Calculated properties

a free-standing (001) film of 6 cation layers cut from monoclinic (P21/c) Hf0.5Zr0.5O2 (Hf and Zr in alternate planes, with 1 × (O replaced by 2 Cl) on each face per 27 Å² cell) was studied in r²SCAN+rVV10 (remark: not checked against measurements), where its separation of cation layers 1 and 2 (layer 1 at the face with the higher vacuum level) equals 2.391 Å, its separation of cation layers 2 and 3 (layer 1 at the face with the higher vacuum level) equals 2.531 Å, its separation of cation layers 3 and 4 (layer 1 at the face with the higher vacuum level) equals 2.550 Å, its separation of cation layers 4 and 5 (layer 1 at the face with the higher vacuum level) equals 2.528 Å and its separation of cation layers 5 and 6 (layer 1 at the face with the higher vacuum level) equals 2.386 Å.
a vacuum-separated ZrO<sub>2</sub> (112) slab containing 8 cation planes and constructed from the tetragonal structure (space group P42/nmc) (indexed with a = 3.6 Å, b = 3.6 Å, c = 5.2 Å, O adatoms in a peroxo configuration, 1 per 37 Å² cell on each face) was studied in r²SCAN+rVV10 (remark: not checked against measurements), where its interlayer spacing between cation layers 1 and 2 (numbered from the surface, averaged over both faces) equals 1.552 Å, its interlayer spacing between cation layers 2 and 3 (numbered from the surface, averaged over both faces) equals 1.933 Å, its interlayer spacing between cation layers 3 and 4 (numbered from the surface, averaged over both faces) equals 1.841 Å and its interlayer spacing between cation layers 4 and 5 (numbered from the surface, averaged over both faces) equals 1.770 Å.
Within r²SCAN+rVV10, a vacuum-separated HfO<sub>2</sub> (-111) slab containing 3 cation layers and constructed from the monoclinic structure (space group P21/c) (in-plane lattice constants optimized, areas taken before relaxation, unpassivated) (remark: not checked against measurements) is found to have an interlayer spacing between cation layers 1 and 2 (numbered from the surface, averaged over both faces) of 3.183 Å.